DFT results

compound & case & functional & remark & result \\
\hline
Mo2 cluster adsorbed on Si(111) with 1 ML H (H to top Si atom ratio of 1:1) & most stable structure found, including reactions with the surface & HSE06+D3(BJ)//r2SCAN+rVV10 & the same calculation in r2SCAN+rVV10 missed its lab check; it reacts with the surface, and a lower structure may well be missing & cluster binding energy per atom vs. separated adatoms on the surface (positive = bound) 0.65 eV; cluster binding energy per atom with respect to atoms in vacuum (> 0 if bound) 3.01 eV \\
Ag_5 adsorbed on NH-for-N substituted TiN(111) (the next N layer fully replaced by NH) & most stable configuration found, no reaction with the surface & DFT-PBEsol & the same calculation in r2SCAN+rVV10 missed its lab check; a larger cell may hold a lower, longer shape; an idealized termination & cluster binding energy per atom vs. separated adatoms on the surface (positive = bound) 1.01 eV; detachment energy of one atom to an isolated adatom 1.35 eV; ΔE per atom relative to bulk metal 1.37 eV; cluster binding energy per atom with respect to atoms in vacuum (> 0 if bound) 1.72 eV; energy cost of dividing into two surface-bound clusters with 3 and 2 atoms 1.18 eV \\
tungsten cluster (3 atoms) on SiO$_{2}$ (α-cristobalite, (101) surface, 4.9 NH$_{2}$ per nm²) & most stable configuration found, no reaction with the surface & rev-vdW-DF2 & the same calculation in r2SCAN+rVV10 missed its lab check; may include a change of the surface itself; rests on an intact structure that is metastable against reacting with the surface; the surface is metastable, as it has a lower form & cluster binding energy per atom vs. separated adatoms on the surface (positive = bound) 3.13 eV; detachment energy of one atom to an isolated adatom 4.78 eV \\